First-principles data

[DFT (LDA)] In3P2As (P3m1), -1.5% equibiaxial strain in (0001): ε_zz (z normal to the (0001) plane) = 0.958 %